Computed values

## monoclinic C5H5Cl3Zr [P2_1/m], at 1.5 GPa
LDA results
electron effective mass: 2.08 m_0